ordered Hf<sub>0.5</sub>Zr<sub>0.5</sub>S<sub>1.5</sub>Te<sub>0.5</sub> (#10), niobium-for-hafnium substitution (4-fold site), 1 in every 4 substituted by HISS → calculated gap between the highest occupied and lowest unoccupied levels 0.000 eV
FeCo<sub>4</sub> intermetallic (#87), (110) face, film 13.2 angstroms in thickness by GGA-PBEsol → DOS near E<sub>F</sub> (about ±0.2 eV) 1.151 states/eV per atom, spin polarisation near the Fermi level -73.29 %, maximum site-projected spin moment 2.663 Bohr magnetons